Simulation summary

Q: What does r2SCAN+U shifted to the HSE06 gap give for the potassium sodium manganese oxide KNaMnO2 (Cccm, no. 66)?
A: The computed onset–gap separation (E_onset − E_gap) is 0.12 eV, the photon energy at which the direct absorption coefficient reaches 10 μm⁻¹ is 5.01 eV, the α_dir(589 nm) is 0.00 per μm and the ideal PCE at 0.5 μm absorber thickness (direct transitions only) is 7.2 %.

Q: What does r2SCAN+rVV10 shifted to the HSE06 gap give for Bi2GeSe4 (R-3m, no. 166)?
A: The computed onset–gap separation (E_onset − E_gap) is 0.43 eV, the photon energy at which the direct absorption coefficient reaches 10 μm⁻¹ is 1.67 eV, the α_dir(589 nm) is 40 per μm and the ideal PCE at 0.5 μm absorber thickness (direct transitions only) is 21.0 %.

Q: What does r2SCAN shifted to the HSE06 gap give for Fr2OsBrClF4 (Fmm2, no. 42)?
A: The computed onset–gap separation (E_onset − E_gap) is 1.25 eV, the photon energy at which the direct absorption coefficient reaches 10 μm⁻¹ is 4.38 eV, the α_dir(589 nm) is 0.00 per μm and the ideal PCE at 0.5 μm absorber thickness (direct transitions only) is 1.2 %.

Q: What does r2SCAN+rVV10 shifted to the HSE06 gap give for the sodium tin selenide Na2SnSe3 (P21/c, no. 14)?
A: The computed onset–gap separation (E_onset − E_gap) is 0.09 eV, the photon energy at which the direct absorption coefficient reaches 10 μm⁻¹ is 2.94 eV, the α_dir(589 nm) is 0.00 per μm and the ideal PCE at 0.5 μm absorber thickness (direct transitions only) is 14.0 %.

Task: estimate the r2SCAN shifted to the HSE06 gap result for the rubidium dysprosium copper sulfide Rb2Dy4Cu4S9 (C2/m, no. 12) (remark: 4f levels left out).
Answer: computed onset–gap separation (E_onset − E_gap) 1.07 eV, photon energy at which the direct absorption coefficient reaches 10 μm⁻¹ 3.35 eV, α_dir(589 nm) 0.30 per μm and ideal PCE at 0.5 μm absorber thickness (direct transitions only) 8.5 %

Q: What does r2SCAN shifted to the HSE06 gap give for the bismuth ruthenium oxide BiRuO4 (P21/c, no. 14)?
A: The computed onset–gap separation (E_onset − E_gap) is 0.08 eV, the photon energy at which the direct absorption coefficient reaches 10 μm⁻¹ is 1.57 eV, the α_dir(589 nm) is 53 per μm and the ideal PCE at 0.5 μm absorber thickness (direct transitions only) is 30.1 %.

Task: estimate the r2SCAN+U+rVV10 shifted to the HSE06 gap result for the titanium bromide Ti7Br16 (P21/c, no. 14).
Answer: computed onset–gap separation (E_onset − E_gap) 0.16 eV, photon energy at which the direct absorption coefficient reaches 10 μm⁻¹ 1.44 eV, α_dir(589 nm) 3.0 per μm and ideal PCE at 0.5 μm absorber thickness (direct transitions only) 23.2 %

Q: What does r2SCAN+rVV10 shifted to the HSE06 gap give for the cesium lithium uranium selenide CsLiUSe3 (Cmcm, no. 63)?
A: The computed onset–gap separation (E_onset − E_gap) is 0.12 eV, the photon energy at which the direct absorption coefficient reaches 10 μm⁻¹ is 2.77 eV, the α_dir(589 nm) is 0.00 per μm and the ideal PCE at 0.5 μm absorber thickness (direct transitions only) is 8.7 %.

Task: estimate the r2SCAN shifted to the HSE06 gap result for CaGaSnH (P3m1).
Answer: computed onset–gap separation (E_onset − E_gap) 0.89 eV, photon energy at which the direct absorption coefficient reaches 10 μm⁻¹ 1.90 eV, α_dir(589 nm) 16 per μm and ideal PCE at 0.5 μm absorber thickness (direct transitions only) 9.3 %

Q: What does r2SCAN+U shifted to the HSE06 gap give for Mg2MnVO6 (P1)?
A: The computed onset–gap separation (E_onset − E_gap) is 0.19 eV, the photon energy at which the direct absorption coefficient reaches 10 μm⁻¹ is 2.19 eV, the α_dir(589 nm) is 6.0 per μm and the ideal PCE at 0.5 μm absorber thickness (direct transitions only) is 20.7 %.

Task: estimate the r2SCAN shifted to the HSE06 gap result for the strontium copper iridium oxide SrCuIrO6 (C2, no. 5).
Answer: computed onset–gap separation (E_onset − E_gap) 0.05 eV, photon energy at which the direct absorption coefficient reaches 10 μm⁻¹ 1.77 eV, α_dir(589 nm) 15 per μm and ideal PCE at 0.5 μm absorber thickness (direct transitions only) 27.5 %

Q: What does r2SCAN shifted to the HSE06 gap give for the lithium actinium zirconium nitride LiAcZr2N4 (Cmcm, no. 63)?
A: The computed onset–gap separation (E_onset − E_gap) is 0.66 eV, the photon energy at which the direct absorption coefficient reaches 10 μm⁻¹ is 2.41 eV, the α_dir(589 nm) is 6.7 per μm and the ideal PCE at 0.5 μm absorber thickness (direct transitions only) is 14.9 %.